Computed values

We ran DFT (PBEsol) on Pb₇TlS₈ (Fm3̄m) and found that its energy of formation is -0.50 eV per atom. When PtMnLa₂O₆ (R3̄) is calculated with r2SCAN, averaged at 300 K, the mean hole mass is 3.10 mₑ.